the gas-phase dissociation InH2(iPr)⁺ → InH2 + iPr⁺ | ωB97M-V//ωB97X-D3(BJ) (remark: not checked against measurements) | energy change on dissociation at 0 K 1.75 eV
Si (Fd-3m), slip by 1/6[11-2] on (111), in the glide set, under 3% tensile strain along the plane's normal, counting the work against that constant stress | r²SCAN (remark: not checked against measurements) | unstable stacking energy, atoms relaxed only perpendicular to the fault plane 1763 mJ/m² | fraction of the full slip at which the generalized stacking fault energy peaks, relaxed only along the normal 0.5 | maximum restoring stress, relaxation along the plane normal only 26.41 GPa | generalized stacking fault energy (GSFE) at the end of the slip path, relaxed only normal to the fault plane 34.3 mJ/m²
entrance-channel complex of the gas-phase BCl₃ + NH₃ → BCl₂NH₂ + HCl protolysis, singlet | ωB97X-D3(BJ) | entropy change from the isolated reactants at 298 K and 1 bar -152.0 J/(mol K) | Σq_Hirshfeld (atoms of reactant 1) -0.43 e
monoclinic ZrO₂(1̄11), hydroxylated (4.5 bridging OH per nm²), reaction C4H10O3P* + H2O → BuPO3H2 + OH* at a full inhibitor layer of butylphosphonic acid (bound by BuPO3H2 + OH* → PC4H10O3* + H2O; 4.5 per nm²), 1.33 nm² cell, gas at 10 Pa | transition-state theory on r²SCAN+rVV10 (remark: this method missed its lab check on layers' densities and losses; other bonds change too; the reference surface relaxed to a lower form) | −kB d ln k_des/d(1/T) of the gaseous product at 250 °C 1.53 eV | lg(A/s⁻¹), desorption of the gaseous product, T = 250 °C 20.8 | decadic logarithm of the rate constant for release of the gaseous product from the surface in s⁻¹ at 250 °C 6.1
bond scission step SiH₂Cl₂* → SiHCl₂* + H* on the Co/Si-terminated (100) facet of CoSi decorated with Co adatoms at 20.5 nm⁻², 1.17 nm² cell | RPBE//rev-vdW-DF2 (remark: the saddle is mainly another motion than the bond's breaking; it binds differently on the clean surface; further bonds break past the saddle) | transition-state destabilization relative to the clean surface, both energies referenced to the gas (positive = less stable) 0.76 eV
a-InGaZnO (In:Ga:Zn = 4:2:3), O atom (bonded to 3 In and 1 Ga; 3.06 Å from the defect) at interstitial H (charge -1; as a hydroxyl; nearest metals Ga at 2.4 Å, Zn at 2.5 Å, Ga at 2.8 Å, Ga at 2.9 Å and In at 3.0 Å) | LAK on r²SCAN geometries (remark: such values missed their lab check; a learned potential made the glass; it may ionize in a larger cell; metals trap two of the electrons, and in HSE06 such forms are almost never as stable as charge +1; includes a lasting rearrangement of the glass) | ¹⁷O QCC (C_Q) -2.13 MHz
polar orthorhombic (Pca21) ZrO2 with Cr on 18.8% of the cation sites and compensating vacancies on 4.69% of the O sites, stress-free, one quasi-random Zr26Cr6O61 cell | PBEsol (remark: not checked against measurements) | average high-frequency dielectric constant ε∞ 5.83
W (110), bare, reaction Mo(NtBu)2(NMe2)2 → Mo(NtBu)(NMe2)2* + NtBu* (Mo(NtBu)2(NMe2)2 = bis(tert-butylimido)bis(dimethylamido)molybdenum) at a full inhibitor layer of ethanol (bound by EtOH → C2H5O* + ½ H2; 6.7 per nm²), 1.48 nm² cell | optB88-vdW//r²SCAN+rVV10 (remark: not checked against measurements; a structure isn't fully relaxed; from a constrained structure, not a true saddle; its electronic state is in doubt; the inhibitors move aside, over an unknown barrier) | transition-state energy referenced to the reactants at infinite separation 6.58 eV | Ea from the adsorbed state 7.65 eV | transition-state energy difference between the inhibited and uninhibited surfaces (inhibited − uninhibited, each at its best site) 11.08 eV
titanium nitride (Fm3̄m), freestanding 3.06 nm thick membrane with (111) surface orientation, made, 25 atomic layers, both faces Ti-terminated, 300 K, current along [1-21] | RPBE on rescaled r²SCAN geometries (remark: not checked against measurements) | ballistic conductance per unit width at E − EF = -0.2 eV 25.2 G₀/nm | ballistic conductance per unit width at E − EF = -0.1 eV 26.7 G₀/nm | ballistic conductance per unit width at E − EF = +0.1 eV 29.4 G₀/nm | ballistic conductance per unit width at E − EF = +0.2 eV 30.3 G₀/nm
a-InGaZnO (In:Ga:Zn = 1:4:1), O vacancy (charge +1; the missing O was bonded to 1 In and 2 Ga; nearest metals Ga at 1.7 Å, Ga at 2.2 Å, In at 2.5 Å, Ga at 3.1 Å and Ga at 3.4 Å) | r²SCAN (remark: not checked against measurements; a learned potential made the glass; this form is never the stable one in HSE06) | overall ESR hyperfine broadening from In, Ga and H nuclei (standard deviation σ) 103.0 mT | residual In, Ga and H hyperfine-induced ESR width without the dominant nucleus (SD of the full spectrum about its centre) 6.5 mT | participation ratio (PR) of the spin density as a fraction of a roughly 170-atom cell 0.027
(2×1) Si₀.₅Ge₀.₅(100) with one chlorine atom chemisorbed on each atom of the surface dimers, etch step (*Ge)2(*GeCl)SiCl + HCl(g) → (*Ge)(*GeCl)SiCl2 + *GeH (HCl breaking the Si-Ge back bond), at the Si that starts bonded to Cl at 2.04, Ge at 2.38, Ge at 2.39 and Ge at 2.46 Å, whose 2.38 Å bond breaks, 1.22 nm² cell | transition-state theory on RPBE//r²SCAN+rVV10 (remark: r2SCAN+rVV10 missed its lab check on barriers; one random arrangement of the alloy) | log₁₀[r(1 Torr, 25 °C)/s⁻¹] for reaction from the gas phase (r per free site) -35.5 | log₁₀[r(1 Torr, 250 °C)/s⁻¹] for reaction from the gas phase (r per free site) -19.0 | log₁₀[r(1 Torr, 600 °C)/s⁻¹] for reaction from the gas phase (r per free site) -10.2
amorphous In-Ga-Zn oxide (In:Ga:Zn = 5:1:3), H on metal at an O vacancy holding one H (charge -1; with two electrons trapped on metals) | LAK on r²SCAN geometries (remark: such values missed their lab check, which had only other elements; a learned potential made the glass; most sites may ionize in a larger cell; most sites are probably less stable than at charge +1) | site-averaged ²H NMR quadrupolar coupling magnitude C_Q (6 sites) 0.067 MHz | ²H C_Q magnitude (min. of 6 sites) 0.036 MHz | unsigned quadrupolar coupling C_Q of the ²H nucleus, greatest value among 6 sites 0.088 MHz | spread (1 s.d.) in the absolute value of the nuclear quadrupole coupling constant C_Q of ²H among 6 sites 0.022 MHz